Computed values

When Ag2SnTe3 [Immm] is calculated with r2SCAN+rVV10, the magnetization M is 0.00 Bohr magnetons per atom.

We ran r2SCAN meta-GGA on Cr4Co4Ga3 [I4/mmm] and found that its volume is 12.0 Å3/atom.

We ran r2SCAN+rVV10 on NbNi3Se5 [C2/m] and found that its largest atomic magnetic moment is 1.19 μ_B, its saturation magnetisation μ_0M_s is 0.00 T and its magnitude of the spin polarization at the Fermi level is 59 %.

When the (100) surface of LiMn2Zn [F-43m] is calculated with r2SCAN meta-GGA, the surface energy is 1.31 J/m^2.

We ran r2SCAN+U+rVV10 on NiCoSnO5 [P-1] and found that its volume is 12.6 Å3/atom.

We ran r2SCAN meta-GGA on the (150) surface of MoMn2B4 [Immm] and found that its WF is 4.55 eV.

We ran SCAN on Mn7Os2Ir2Ga [I-4m2] and found that its volumetric mass density is 12.72 g/cm³ and its DOS at E_F is 0.55 per eV per atom.

We ran r2SCAN+rVV10 on PtMoO5 [P21/c] and found that its volumetric mass density is 8.01 g/cm³, its energy above the convex hull of competing phases is 45 meV/atom and its crystal binding energy relative to isolated atoms is 5.21 eV/atom.